Relaxed structures from a DFT study of Fe on Al's site at the As core of the 90° Shockley partial in AlAs (F-43m)

They can include metastable forms and reference structures, such as a clean host or a free molecule. Learned potentials proposed many of the starting structures, and made any amorphous part.

The defect in the dipole's cell (Al287As288Fe, charge -3, net moment 2 μB), relaxed in r2SCAN:
576
Lattice="19.6482 -19.728 0.0167 22.0094 19.728 -0.0284 0 0 16.0645" pbc="T T T"
Al 22.725 -16.02 0.011
As 22.63 -13.558 0.009
Al 17.992 -12.743 0.008
As 10.984 -10.276 0.015
As 17.974 -10.276 0.009
As 24.899 -10.242 0.008
Al 20.297 -9.451 0.011
Al 27.211 -9.434 0.002
As 20.34 -6.99 0.016
As 27.238 -6.986 0.015
Al 15.714 -6.153 0.005
Al 22.662 -6.155 0.017
Al 29.549 -6.178 0.028
Al 8.61 -6.127 0.015
As 8.518 -3.668 0.018
As 15.847 -3.696 0.004
As 22.788 -3.698 0.024
As 29.619 -3.729 0.024
Al 3.816 -2.861 0.005
Al 18.211 -2.874 0.016
Al 25.117 -2.855 0.02
As 18.572 -0.431 0.011
As 25.463 -0.409 0.011
Al 1.105 0.416 0.006
Al 7.931 0.407 0.039
Al 20.897 0.415 0.012
As 28.207 2.843 0.004
As 21.192 2.87 0.013
As 14.397 3.014 -0.008
Al 30.61 3.617 0.037
Al 23.53 3.702 0.017
Al 16.683 3.754 0.01
As 30.633 6.117 0.024
As 16.752 6.194 0.012
As 23.635 6.167 0.01
Al 19.05 6.998 0.007
Al 25.97 6.981 0.013
Al 32.975 6.95 -0.014
As 12.15 9.431 -0.004
As 19.068 9.448 0.004
As 25.999 9.451 0.001
Al 14.459 10.211 0.016
Al 21.368 10.281 -0.004
Al 28.327 10.276 0.006
As 14.439 12.644 0.04
As 21.326 12.74 -0.016
As 28.299 12.745 -0.01
Al 16.725 13.477 -0.012
Al 23.631 13.568 -0.017
As 3.444 -0.414 0.069
Al 31.941 -2.967 0.154
Al 13.965 0.616 0.262
As 32.522 -0.563 0.513
Al 11.643 0.61 1.369
As 34.762 -0.624 1.758
As 12.255 -3.579 1.863
As 10.961 2.937 1.928
As 16.968 -16.849 1.998
Al 19.275 -16.019 2.011
As 19.169 -13.559 2.014
As 26.063 -13.518 1.996
Al 14.463 -12.775 2.011
Al 21.48 -12.733 2.016
As 14.471 -10.286 2.011
As 21.453 -10.274 2.017
As 28.335 -10.266 2.006
Al 16.806 -9.454 2.018
Al 30.649 -9.499 2.018
Al 9.825 -9.409 2.028
Al 23.761 -9.435 2.02
As 30.638 -7.072 2.028
As 16.853 -6.983 2.027
As 23.798 -6.981 2.022
As 9.84 -6.911 2.02
Al 19.193 -6.163 2.026
Al 26.112 -6.155 2.021
Al 12.189 -6.065 1.954
As 5.034 -3.668 2.022
As 19.327 -3.701 2.036
As 26.22 -3.702 2.025
Al 35.161 -3.035 1.989
Al 21.672 -2.862 2.031
Al 28.544 -2.889 2.034
Al 14.699 -2.821 1.994
As 21.987 -0.411 2.036
As 28.84 -0.436 1.99
Al 17.536 0.403 2.048
Al 24.342 0.423 2.017
Al 39.336 0.423 1.96
As 4.224 2.874 1.998
As 17.762 2.863 2.018
As 24.682 2.877 2.025
Al 34.17 3.558 1.985
Al 20.069 3.697 2.024
Al 27.062 3.665 2.027
Al 6.485 3.763 1.966
Al 13.228 3.798 1.979
As 27.135 6.147 2.021
As 34.142 6.07 1.988
As 13.291 6.233 2.011
As 20.177 6.158 2.016
Al 8.711 7.025 1.964
Al 15.602 6.986 2.019
Al 22.489 6.993 2.017
Al 29.483 6.953 2.039
As 15.612 9.425 2.027
As 29.511 9.448 2.016
As 22.522 9.458 2.007
Al 17.909 10.247 2.013
Al 24.84 10.288 2.007
As 17.874 12.695 2.007
As 24.812 12.754 1.995
Al 20.158 13.546 1.994
Al 27.132 13.594 1.999
As 20.05 16.001 1.975
Al 22.33 16.848 1.976
As 22.009 19.304 1.981
Al 32.943 -6.315 2.081
Al 7.358 -2.789 2.058
As 15.26 -0.425 2.073
Al 4.647 0.427 2.053
As 31.75 2.785 2.086
As 32.919 -3.903 2.163
As 7.027 -0.339 2.18
Al 31.169 0.363 2.298
As 11.786 -0.389 3.681
Al 35.753 0.385 3.841
Al 11.198 -2.762 3.932
As 38.149 -0.425 3.913
As 20.439 -16.85 4.018
Al 22.738 -16.019 4.026
As 15.67 -13.575 4.015
As 22.629 -13.562 4.024
Al 17.994 -12.746 4.02
Al 24.927 -12.729 4.02
As 10.988 -10.285 4.029
As 17.978 -10.281 4.022
As 24.89 -10.278 4.025
Al 20.301 -9.454 4.025
Al 27.194 -9.466 4.019
Al 13.31 -9.411 4.011
As 20.348 -6.993 4.028
As 27.197 -7.029 4.031
As 13.334 -6.917 3.995
Al 29.507 -6.268 4.035
Al 22.668 -6.153 4.029
Al 15.693 -6.129 4.032
Al 8.683 -6.011 4.031
As 29.518 -3.853 4.046
As 36.294 -3.781 4.023
As 15.795 -3.661 4.046
As 22.801 -3.698 4.032
As 8.713 -3.492 4.038
Al 3.797 -2.87 4.02
Al 18.18 -2.859 4.04
Al 25.131 -2.86 4.037
As 3.452 -0.417 4.016
As 25.439 -0.412 4.028
Al 1.13 0.423 3.996
Al 14.082 0.39 4.047
As 35.441 2.838 3.979
As 14.316 2.863 3.973
As 21.2 2.871 4.032
As 7.559 3.019 4
Al 16.618 3.681 4.016
Al 23.537 3.706 4.03
Al 37.773 3.683 3.973
Al 9.86 3.793 3.957
As 16.72 6.139 4.023
As 9.854 6.237 3.967
As 23.645 6.175 4.023
Al 32.983 6.942 4.004
Al 12.153 7.025 4.014
Al 19.025 6.965 4.022
Al 25.979 6.997 4.021
As 19.056 9.421 4.017
As 12.148 9.459 4.022
As 26.021 9.474 4.013
Al 14.465 10.212 4.04
Al 21.356 10.265 4.014
Al 28.353 10.318 4.015
As 21.319 12.725 4.002
As 28.36 12.809 4.002
Al 16.722 13.499 4.017
Al 23.623 13.557 4
As 23.506 16.016 3.986
Al 18.884 16.85 3.97
As 18.55 -0.415 4.103
Al 20.89 0.417 4.062
Al 27.803 0.365 4.053
As 28.212 2.831 4.055
Al 30.623 3.59 4.109
As 30.644 6.093 4.063
As 14.449 12.641 4.066
Al 31.781 -3.024 4.152
Al 8.047 0.62 4.273
As 31.464 -0.639 4.491
Al 10.365 0.609 5.388
As 34.905 -0.477 5.922
Al 39.308 0.414 5.931
As 10.974 2.942 5.943
As 16.952 -16.856 6.014
Al 19.268 -16.028 6.025
As 19.162 -13.565 6.031
As 26.061 -13.516 6.043
Al 14.499 -12.739 6.024
Al 21.475 -12.74 6.033
As 14.486 -10.261 6.017
As 21.446 -10.28 6.035
As 28.339 -10.264 6.027
Al 30.649 -9.48 6.047
Al 9.826 -9.413 6.036
Al 16.82 -9.447 6.029
Al 23.754 -9.443 6.031
As 16.866 -6.983 6.027
As 23.786 -6.991 6.04
As 9.838 -6.915 6.036
Al 19.204 -6.163 6.035
Al 26.099 -6.174 6.042
Al 12.186 -6.067 6.023
As 5.012 -3.699 6.019
As 19.339 -3.706 6.034
As 12.244 -3.578 6.026
Al 21.683 -2.867 6.04
Al 28.497 -2.899 6.043
Al 35.138 -2.94 6.012
Al 7.323 -2.807 6.029
As 28.953 -0.518 5.999
As 22.023 -0.42 6.049
Al 24.355 0.425 6.042
As 4.214 2.88 6.024
As 17.736 2.86 6.032
As 24.677 2.882 6.041
Al 13.262 3.731 5.989
Al 20.056 3.687 6.033
Al 27.044 3.689 6.041
Al 34.256 3.661 6.027
Al 6.485 3.763 6.033
As 34.188 6.14 6.014
As 13.286 6.183 6.009
As 20.17 6.15 6.03
As 27.128 6.164 6.034
Al 8.714 7.021 5.987
Al 15.593 6.967 6.032
Al 22.485 6.985 6.028
Al 29.475 6.97 6.047
As 15.611 9.41 6.043
As 22.518 9.449 6.021
As 29.507 9.458 6.026
Al 17.909 10.234 6.024
Al 24.836 10.275 6.019
As 17.881 12.681 6.014
As 24.803 12.739 6.007
Al 20.16 13.551 6.006
Al 27.121 13.572 6.004
As 20.049 16.013 5.983
Al 22.332 16.857 5.991
As 22.019 19.317 5.973
As 30.642 -7.048 6.056
Al 32.948 -6.284 6.086
As 32.918 -3.856 6.133
As 26.192 -3.731 6.053
Al 14.657 -2.799 6.072
As 6.754 -0.407 6.103
Al 4.482 0.418 6.061
Al 17.36 0.413 6.093
As 31.931 2.794 6.128
As 14.973 -0.351 6.198
Al 32.628 0.394 6.317
As 10.222 -0.404 7.684
Al 10.836 -2.785 7.939
Al 35.985 0.387 7.902
As 20.43 -16.852 8.037
Al 22.726 -16.02 8.044
As 15.674 -13.562 8.038
As 22.63 -13.557 8.042
Al 17.998 -12.738 8.042
Al 24.919 -12.69 8.037
As 10.984 -10.278 8.048
As 17.976 -10.273 8.042
As 24.898 -10.243 8.041
Al 13.317 -9.438 8.03
Al 20.299 -9.449 8.044
Al 27.21 -9.437 8.035
As 13.363 -6.96 8.01
As 20.34 -6.988 8.049
As 27.232 -6.989 8.049
Al 15.714 -6.154 8.037
Al 22.663 -6.155 8.05
Al 8.61 -6.127 8.046
As 36.295 -3.804 7.998
As 8.518 -3.669 8.049
As 15.847 -3.696 8.036
Al 3.819 -2.861 8.037
Al 18.21 -2.875 8.047
As 18.57 -0.432 8.041
As 25.456 -0.409 8.047
As 38.296 -0.437 7.979
Al 1.113 0.419 8.04
Al 20.894 0.416 8.04
Al 27.837 0.383 7.98
As 28.21 2.844 8.039
As 35.469 2.825 8.028
As 7.624 2.883 8.014
As 21.191 2.87 8.043
As 14.396 3.014 8.024
Al 23.528 3.703 8.047
Al 37.785 3.698 8.01
Al 9.878 3.775 7.958
Al 16.683 3.753 8.042
As 30.641 6.098 8.048
As 9.85 6.218 7.99
As 16.752 6.194 8.044
As 23.633 6.167 8.04
Al 32.977 6.95 8.026
Al 12.157 6.995 8.018
Al 19.05 6.996 8.039
Al 25.967 6.982 8.043
As 12.15 9.432 8.029
As 19.069 9.446 8.035
As 25.998 9.451 8.032
Al 14.46 10.213 8.05
Al 21.368 10.28 8.028
Al 28.326 10.278 8.034
As 21.328 12.739 8.016
As 28.299 12.746 8.02
Al 16.724 13.481 8.015
Al 23.633 13.567 8.015
As 23.521 16.026 8
Al 18.894 16.827 7.997
Al 29.544 -6.191 8.064
As 22.789 -3.697 8.056
As 29.598 -3.741 8.066
Al 25.118 -2.855 8.055
As 3.45 -0.413 8.101
Al 7.931 0.407 8.072
Al 30.617 3.596 8.097
As 14.439 12.649 8.075
Al 31.92 -3.022 8.198
Al 13.965 0.616 8.294
As 32.466 -0.611 8.619
Al 11.643 0.61 9.402
As 34.748 -0.624 9.754
As 12.255 -3.579 9.895
As 16.972 -16.847 10.039
Al 19.28 -16.017 10.047
As 19.171 -13.557 10.048
As 26.063 -13.518 10.028
Al 14.464 -12.774 10.048
Al 21.481 -12.732 10.049
As 14.471 -10.286 10.045
As 21.453 -10.273 10.05
As 28.335 -10.266 10.039
Al 12.189 -6.065 9.986
Al 35.151 -3.047 10.013
Al 14.699 -2.821 10.026
As 28.828 -0.438 10.043
Al 24.327 0.426 10.048
Al 39.347 0.428 9.997
As 4.224 2.874 10.031
As 10.961 2.937 9.96
As 17.762 2.863 10.05
Al 34.17 3.562 10.038
Al 6.485 3.763 9.998
Al 13.229 3.798 10.011
As 34.141 6.072 10.027
As 13.291 6.232 10.044
As 20.177 6.158 10.048
As 27.133 6.151 10.049
Al 8.711 7.025 9.997
Al 22.489 6.993 10.049
As 29.51 9.45 10.04
As 22.523 9.458 10.039
Al 17.91 10.245 10.042
Al 24.84 10.287 10.039
As 17.876 12.693 10.031
As 24.812 12.754 10.028
Al 20.16 13.544 10.025
Al 27.132 13.594 10.031
As 20.053 16 10.005
Al 22.333 16.848 10.007
As 22.016 19.303 10.012
Al 16.806 -9.454 10.052
Al 30.649 -9.501 10.052
Al 9.825 -9.408 10.061
Al 23.761 -9.435 10.053
As 30.638 -7.072 10.064
As 16.853 -6.983 10.059
As 23.798 -6.981 10.056
As 9.84 -6.91 10.052
Al 32.943 -6.318 10.121
Al 19.193 -6.163 10.058
Al 26.111 -6.156 10.057
As 5.035 -3.668 10.054
As 19.325 -3.702 10.068
As 26.216 -3.703 10.061
Al 21.669 -2.862 10.063
Al 28.537 -2.891 10.083
Al 7.358 -2.79 10.091
As 15.26 -0.425 10.104
As 21.977 -0.411 10.065
Al 4.649 0.428 10.087
Al 17.536 0.402 10.079
As 31.748 2.784 10.141
As 24.678 2.879 10.053
Al 20.069 3.697 10.056
Al 27.058 3.67 10.064
Al 15.602 6.985 10.051
Al 29.481 6.956 10.062
As 15.612 9.425 10.059
As 32.91 -3.903 10.215
As 7.029 -0.339 10.213
Al 31.138 0.373 10.412
As 11.787 -0.389 11.714
As 38.14 -0.428 11.927
Al 35.729 0.373 11.908
Al 13.309 -9.41 12.046
As 13.334 -6.916 12.027
As 36.297 -3.792 12.04
Al 11.199 -2.762 11.964
As 3.453 -0.418 12.049
Al 1.131 0.423 12.031
As 35.428 2.827 12.025
As 14.317 2.863 12.005
As 7.559 3.018 12.033
Al 16.619 3.68 12.049
Al 37.76 3.677 12.011
Al 9.86 3.792 11.989
As 9.854 6.237 11.999
Al 32.98 6.945 12.046
Al 12.153 7.024 12.047
As 19.056 9.421 12.048
As 26.021 9.475 12.044
Al 21.357 10.264 12.046
Al 28.353 10.318 12.044
As 21.319 12.724 12.034
As 28.36 12.808 12.033
Al 16.724 13.492 12.042
Al 23.622 13.557 12.033
As 23.506 16.015 12.019
Al 18.883 16.849 11.997
As 20.441 -16.85 12.053
Al 22.739 -16.019 12.059
As 15.667 -13.58 12.05
As 22.63 -13.561 12.057
Al 17.99 -12.749 12.054
Al 24.928 -12.728 12.053
As 10.987 -10.282 12.062
As 17.976 -10.283 12.055
As 24.891 -10.277 12.057
Al 20.299 -9.455 12.058
Al 27.196 -9.463 12.052
As 20.346 -6.995 12.06
As 27.202 -7.026 12.065
Al 29.513 -6.258 12.072
Al 22.666 -6.154 12.063
Al 15.693 -6.128 12.065
Al 8.683 -6.01 12.064
As 29.528 -3.841 12.088
As 15.795 -3.661 12.078
As 22.795 -3.699 12.065
As 8.713 -3.492 12.07
Al 3.796 -2.871 12.053
Al 18.18 -2.859 12.072
Al 25.123 -2.861 12.073
As 18.548 -0.415 12.135
As 25.416 -0.411 12.056
Al 14.083 0.39 12.079
Al 20.887 0.417 12.096
Al 27.773 0.369 12.098
As 28.203 2.835 12.084
As 21.199 2.872 12.064
Al 23.536 3.706 12.062
As 16.721 6.138 12.055
As 30.634 6.118 12.085
As 23.645 6.175 12.055
Al 19.026 6.965 12.054
Al 25.98 6.998 12.054
As 12.148 9.457 12.055
Al 14.465 10.211 12.073
As 14.45 12.638 12.101
Al 31.783 -2.978 12.207
Al 30.61 3.624 12.162
Al 8.046 0.62 12.306
As 31.566 -0.576 12.607
Al 10.364 0.608 13.42
As 34.886 -0.539 13.942
As 16.947 -16.862 14.046
As 14.485 -10.264 14.049
Al 35.159 -2.959 14.044
As 28.948 -0.525 14.003
Al 39.292 0.406 13.96
As 10.974 2.942 13.975
Al 13.262 3.73 14.022
As 34.184 6.126 14.046
As 13.286 6.181 14.041
Al 8.714 7.021 14.019
As 17.88 12.682 14.045
As 24.802 12.738 14.04
Al 20.158 13.552 14.038
Al 27.121 13.57 14.037
As 20.046 16.012 14.013
Al 22.328 16.857 14.022
As 22.011 19.316 14.001
Al 19.261 -16.032 14.057
As 19.16 -13.569 14.063
As 26.061 -13.517 14.075
Al 14.488 -12.743 14.057
Al 21.473 -12.742 14.066
As 21.444 -10.282 14.067
As 28.339 -10.265 14.059
Al 30.648 -9.48 14.08
Al 9.826 -9.41 14.069
Al 16.818 -9.448 14.061
Al 23.752 -9.445 14.063
As 16.865 -6.984 14.059
As 23.783 -6.994 14.072
As 30.643 -7.05 14.089
As 9.838 -6.913 14.068
Al 32.946 -6.278 14.119
Al 19.202 -6.164 14.067
Al 26.097 -6.177 14.075
Al 12.186 -6.066 14.056
As 5.011 -3.701 14.052
As 19.337 -3.707 14.067
As 26.185 -3.737 14.085
As 12.245 -3.577 14.059
Al 21.68 -2.867 14.074
Al 28.484 -2.893 14.078
Al 7.322 -2.808 14.061
Al 14.658 -2.798 14.105
As 6.753 -0.408 14.137
As 22.019 -0.42 14.083
Al 4.481 0.417 14.095
Al 17.361 0.413 14.127
Al 24.349 0.425 14.077
As 31.864 2.813 14.143
As 4.215 2.879 14.058
As 17.737 2.86 14.065
As 24.673 2.882 14.073
Al 34.189 3.629 14.059
Al 20.057 3.687 14.066
Al 27.04 3.691 14.074
Al 6.485 3.763 14.066
As 20.17 6.151 14.063
As 27.127 6.167 14.067
Al 15.593 6.966 14.064
Al 22.486 6.984 14.062
Al 29.473 6.979 14.081
As 15.612 9.408 14.075
As 22.518 9.449 14.054
As 29.506 9.466 14.059
Al 17.909 10.235 14.055
Al 24.837 10.275 14.052
As 32.927 -3.857 14.165
As 14.974 -0.351 14.231
Fe 32.696 0.477 14.385
As 10.222 -0.404 15.717
Al 35.947 0.35 15.921
As 13.364 -6.96 16.042
As 36.3 -3.816 16.041
Al 10.836 -2.786 15.972
As 38.281 -0.439 16.008
Al 27.848 0.377 15.983
As 35.45 2.802 16.043
As 7.624 2.883 16.046
Al 37.761 3.685 16.035
Al 9.878 3.775 15.99
As 9.85 6.217 16.022
Al 12.156 6.994 16.05
As 23.518 16.027 16.032
Al 18.89 16.829 16.029
As 20.428 -16.854 16.068
As 15.669 -13.571 16.067
Al 24.919 -12.69 16.069
Al 13.317 -9.438 16.061
